Calculated properties

a-SiO2 (4.1 OH/nm²), reaction C11H19O2* + H2 → Hthd + H* at a full inhibitor layer of 2,2,6,6-tetramethyl-3,5-heptanedione (enol) (bound by Hthd + OH* → C11H19O2* + H2O; 1.4 per nm²), 1.45 nm² surface unit cell, gas-phase pressure of 10 Pa | transition-state theory on ωB97M-V//r2SCAN+rVV10 (remark: r2SCAN+rVV10 missed its lab check on layers' densities and losses; one patch of a glass that a learned potential made; the reference surface relaxed to a lower form; the slab has a lower form) | activation energy of the reaction from the adsorbed state, from the local Arrhenius slope at 250 °C: 2.15 eV | log10 of the rate constant from the adsorbed state in s⁻¹ at 250 °C: -9.8 | log10 of the backward rate constant (s⁻¹) at 250 °C: -1.0 | Arrhenius activation energy of the gaseous product's desorption step, 250 °C: 0.89 eV | log10 of the rate coefficient for desorption of the gaseous product in s⁻¹ at 250 °C: 9.3 | log10 γ (γ = reaction probability per collision) at 250 °C: -23.3
ZnInGaO4 (R3m), Fe on Zn's site, ordered model, charge +1, 5 unpaired electrons, no free-carrier scattering, averaged over directions | HSE06 (partly with r2SCAN force constants) + T-matrix and Boltzmann transport (remark: the same calculation in r2SCAN missed its lab check on dopants that give free carriers; the defect's scattering is probably a little low; leaves out scattering by the defect's spin or reorientation; the real, disordered material conducts heat much less well) | defect concentration for a 10% reduction in lattice thermal conductivity at 300 K: 2.8e+20 cm⁻³
scandium-doped Hf0.5Zr0.5O2 in the polar Pca2_1 phase, Sc on 6.25% of cation sites with compensating V_O on 1.56% of O sites, (001) film, εxx = εyy = +2%, single SQS cell (Hf15Zr15Sc2O63) | r2SCAN+rVV10 (remark: not checked against measurements) | mean static k value at fixed strain: 24.8 | static relative permittivity εr along the film normal at constant strain: 25.9 | direction-averaged optical permittivity: 4.84 | εa at fixed strain (static, long axis): 21.1 | static dielectric constant along b at fixed strain: 27.5 | static dielectric tensor component ε33 at fixed strain, with 3 along the polar axis c: 25.9
gas-phase reaction BMe2(OiPr) → BMe2(OH) + propene | CCSD(T)//PBE0-D3(BJ) (remark: not checked against measurements) | one-step enthalpy of the transition state relative to the reactants at 298 K: 261.7 kJ mol⁻¹
reaction Al(iPr-amd)(C2H5)2* → Al(iPr-amd)(C2H5)* + C2H5* on Al-terminated θ-CuAl2(001), iPr-amd: N,N'-diisopropylacetamidinate | optB88-vdW//rev-vdW-DF2 (remark: this method puts whole depositions too far uphill) | energy of reaction with all species adsorbed separately: -0.61 eV
amorphous 3:1:1 indium-gallium-zinc oxide, O atom (bonded to 3 In; to 2 In and 1 Zn without the defect; 2.65 Å from the defect) at interstitial H (charge -1; as H on metal; nearest metals Zn at 1.6 Å, Zn at 1.7 Å, In at 2.6 Å, In at 2.7 Å and In at 3.5 Å) | r²SCAN (remark: not checked against measurements; a learned potential made the glass; usually not the lowest form at this charge; includes a lasting rearrangement of the glass; without the cell's charged background, about 0.2 eV higher per unit of positive charge; with the core hole its sign may differ) | initial-state O 1s core-level binding energy shift relative to the O average in the defect-free film: -0.66 eV | change in the atom's initial-state O 1s binding energy on introducing the defect: -0.12 eV
F dopant at the O site of amorphous In-Zn-O with cation ratio In:Zn = 5:1, threefold O site in the pristine host with Zn at 1.90 Å and In at 2.09 and 2.22 Å, EF = EC, ½F2 and ½O2 as references | DD-PBE0 (remark: a learned potential made the glass; not checked against measurements; one site in one model) | E_form, charge state +1: -1.75 eV
monoclinic HfO2(010) slab contacted on both sides by TiN(001), with a surplus of 3.7 O atoms nm⁻², N vacancy (in the electrode's outer plane; nearest its centre are Ti at 2.1 Å, Ti at 2.2 Å and Ti at 2.3 Å) in a stack | PBEsol on r2SCAN geometries (remark: atoms' shifts narrowly missed their lab check; one small model of the interface) | defect-induced initial-state N 1s binding-energy shift for one atom 2.9 Å from the defect center (3rd highest value among 3 site types at that distance): -0.09 eV | initial-state N 1s binding-energy shift caused by the defect (mean over 3 atoms 2.9 Å from the defect's centre, the 2nd highest in value of 3 sorts there): 0.02 eV | defect-induced chemical shift of the nitrogen 1s binding energy (initial state, one atom, highest value among 3 environments at 2.9 Å from the defect centre): 0.10 eV | change in N 1s binding energy on introducing the defect (initial-state model, single atom, lower in value of 2 kinds of site 3.0 Å from the defect centre): 0.01 eV | defect-induced chemical shift of the nitrogen 1s binding energy (initial state, one atom, higher-valued of 2 environments at 3.0 Å from the defect centre): 0.15 eV | change in O 1s binding energy on introducing the defect (initial-state model, single atom, lower in value of 2 kinds of site 3.1 Å from the defect centre): 0.03 eV
gas-phase dissociative ionization e⁻ + Pt(acac)2 → Pt(acac) + acac⁺ (rearranged) + 2 e⁻, acac: acetylacetonato | PBE0-D3(BJ)//ωB97X-D3(BJ) (remark: not checked against measurements) | reaction threshold energy from thermochemistry at 0 K: 13.20 eV
bare TiN(100), reaction [C5H7O2]* + HfCl4 → Cl* + [C5H7O2]HfCl3* at a full inhibitor layer of acetylacetone (enol) (bound by Hacac → C5H7O2* + ½ H2; 3.4 per nm²), 1.78 nm² cell, gas at 10 Pa | transition-state theory on r2SCAN+rVV10 (remark: not checked against measurements; an unconfirmed saddle; with estimated vibrations) | log10 of the prefactor of the reaction from the adsorbed state in s⁻¹ at 250 °C: 11.6 | log10 of the rate constant from the adsorbed state in s⁻¹ at 250 °C: 3.9
N at the (10-11)[1-210] symmetric tilt grain boundary of hcp Ru, 1 solute atom per 0.66 nm² | PBEsol (remark: the same calculation in r2SCAN missed its lab check) | E_seg at the most stable segregation site, relative to an interstitial site in bulk Ru (negative if bound): -0.70 eV
non-crystalline Ga-Zn oxide of metal composition Ga:Zn = 1:1, O atom (of a hydroxyl; neighbours Zn at 1.97 Å (which has 4 O), Zn at 1.98 Å (4 O), Zn at 2.26 Å (4 O); H at 0.973 Å; 0.97 Å from the defect) at interstitial H (charge -1; as a hydroxyl; nearest metals Zn at 2.5 Å, Ga at 2.6 Å, Zn at 2.6 Å, Zn at 2.6 Å and Zn at 2.6 Å) | HSE06 on r2SCAN geometries (remark: such values missed their lab check; a learned potential made the glass; it may ionize in a larger cell; metals trap two of the electrons, and in HSE06 such forms are almost never as stable as charge +1; includes a lasting rearrangement of the glass) | ¹⁷O quadrupole coupling constant (C_Q): -5.79 MHz | quadrupole asymmetry parameter η: 0.68
outward hopping of atomic C at the Nb(110) facet, absorbed C (up to 2.15 Å deep) to adsorbed, each in its lowest-energy site, 1.6 atoms/nm² | r2SCAN+rVV10 on rescaled rev-vdW-DF2 geometries | overall ΔE‡ (no ZPE correction): 1.20 eV
SiMe3(NMe2) adsorbed on bare rutile TiO2(110), intact molecule, surface coverage 0.87 nm^-2 | ωB97M-V//r2SCAN+rVV10 (remark: not checked against measurements; depends on the slab's thickness) | E_ads (negative for stable adsorption): -1.26 eV
NiSi2P3 (Imm2), r2SCAN structure, axes a < c < b | HSE06 | ballistic conductance per unit area across the (001) plane: 0.0866 ×10¹⁵ S/m² | ballistic conductance per unit area across the (100) plane: 0.288 ×10¹⁵ S/m² | ballistic conductance per unit area across the (010) plane: 0.0760 ×10¹⁵ S/m² | ballistic conductance per unit area across the (110) plane: 0.278 ×10¹⁵ S/m² | ballistic conductance per unit area across the (101) plane: 0.250 ×10¹⁵ S/m² | ballistic conductance per unit area across the (011) plane: 0.0864 ×10¹⁵ S/m²
anosovite-type Ta3N5, O_N defect, Wyckoff position 8f, coordinated by 3 Ta at 2.01 Å on average | r²SCAN | QTAIM charge of the O atom with the defect in the +1 charge state: -1.29 e
Rh (Fm-3m, no. 225), nickel impurity atom on the (111) facet, Ni adsorbed against a close-packed step (type B, triangular microfacet), adatom spacing 8.0 Å along the step, unreconstructed vicinal (332) with 12.3 Å terraces | LDA on rescaled PBEsol geometries | Ni site moment, m(Ni): 0.0 μB
the gas-phase dissociative ionization e⁻ + SiF2(NCO) → SiF2 + NCO⁺ + 2 e⁻ | CCSD(T)//ωB97X-D3(BJ) (remark: not checked against measurements) | reaction threshold energy from thermochemistry at 0 K: 14.64 eV
wurtzite GaN, Co_i defect, charge +1, spin 1, about C3v symmetry, nucleus: Co with 6 N at 2.13 to 2.41 Å and 6 Ga at 2.26 to 2.56 Å, part of the defect and with the most spin | HSE06 | net spin within the atom's Voronoi cell: 1.826 electrons | net s-electron spin within the atom's projector augmented-wave sphere: 0.005 electrons | l = 1 component of the spin population in the atom's PAW sphere: 0.015 electrons | d contribution to the site's PAW-sphere spin magnetisation: 1.804 electrons
amorphous Si36O75H6 cell representing SiO2 with one OH per six silicon atoms, reaction Si-OH + H2 → Si-H + H2O of one molecule with one Si-OH bond, at one 1.62 Å bond picked for a low transition state, with the attacked Si bonded to 4 O, and the leaving O to 1 H and 1 Si at an angle of 118° to the bond, at the transition state | r2SCAN+rVV10 (remark: the glass is a bond-switching model) | imaginary normal-mode frequency with the remainder of the glass matrix immobilized: 1229 cm-1 | r(Si_attacked–O_leaving): 1.77 Å | Si–H attack distance (target atom to the attacking atom of the molecule): 1.75 Å | r(attacking H···transferred H): 1.15 Å | r(leaving O···transferred H): 1.13 Å
AuTe2I (Pmma), r2SCAN structure, axes b < c < a | HSE06 (remark: without dispersion, so weakly bound layers or chains may lie too far apart; its Fermi surface is small, so slight doping could change this greatly) | ⟨vF⟩: 4.67 ×10⁵ m/s
adsorbed GeCl4 on a fluorinated α-Al2O3 (0001) surface carrying 15.3 bridging F atoms per nm², intact molecule, surface coverage 0.73 nm^-2 | rev-vdW-DF2//r2SCAN+rVV10 (remark: not checked against measurements) | E_ads (negative for stable adsorption): -0.29 eV
orthorhombic Pca2₁ ZrO2, film constrained in plane to the (111) net of the polar phase, biaxially strained by 0%, in its own energetically favored orientation | LDA (remark: not checked against measurements) | ΔE relative to the polar Pca2_1 film: 0.0 meV per formula unit
the aqueous cleavage of the Si-O bond of Si(OH)F2-OSiH3 (a cluster model of SiO2) by HF, 3 further explicit waters, etchant at 1 mol/L, associative path | PBE0-D3(BJ)/SMD//B3LYP-D4 (remark: this method missed its lab check; the change with temperature is unreliable) | log10 of the Eyring rate constant per bond (s⁻¹) at 80 °C and 1 M etchant: 5.8